Simulation summary

[harmonic transition-state theory on r²SCAN+rVV10//rev-vdW-DF2] reaction Ru(C2H5)(Cp)* → Ru(Cp)* + C2H5* on Ru(0001) (remark: the same calculation in rev-vdW-DF2 missed its lab check on barriers; no saddle, as the path falls straight to the products): log10(kf/s⁻¹) at 200 °C = 10.8, log10(kf/s⁻¹) at 300 °C = 11.1, log10(kf/s⁻¹) at 400 °C = 11.4, log10(k_rev/s⁻¹) at 300 °C, per site at unit coverages = 5.4
[harmonic transition-state theory on optB88-vdW//rev-vdW-DF2] the reaction Rh(CH2CHCHCH2)(Cp)* → Rh(Cp)* + CH2CHCHCH2* on Rh(211) (remark: the same calculation in rev-vdW-DF2 missed its lab check on barriers; DFT didn't follow the whole path): log10(kf/s⁻¹) at 200 °C = 12.3, log10(kf/s⁻¹) at 300 °C = 12.4, log10(kf/s⁻¹) at 400 °C = 12.5, log10(k_rev/s⁻¹) at 300 °C, per site at unit coverages = 1.0, log10 of the reactive sticking coefficient at 300 °C = 0.0
[harmonic transition-state theory on r²SCAN+rVV10//rev-vdW-DF2] the reaction cyclo[C(CCH)CHCHCHCHCH]* + O* → cyclo[C(CCH)CCHCHCHCH]* + OH* on Mo(110) (remark: the same calculation in rev-vdW-DF2 missed its lab check on barriers): log10 k_fwd (s⁻¹ per site, unit coverages) at 200 °C = -5.4, log10 k_fwd (s⁻¹ per site, unit coverages) at 300 °C = -2.2, log10 k_fwd (s⁻¹ per site, unit coverages) at 400 °C = 0.1, log10(k_rev/s⁻¹) at 300 °C, per site at unit coverages = 9.2
[harmonic transition-state theory on r²SCAN+rVV10//rev-vdW-DF2] splitting of an adsorbed C2H2 molecule into 2 CH adspecies on Ir(111) (remark: the same calculation in rev-vdW-DF2 missed its lab check on barriers): log10(kf/s⁻¹) at 200 °C = 6.9, log10(kf/s⁻¹) at 300 °C = 7.9, log10(kf/s⁻¹) at 400 °C = 8.7, log10(k_rev/s⁻¹) at 300 °C, per site at unit coverages = 1.3, log10 of the reactive sticking coefficient at 300 °C = 0.0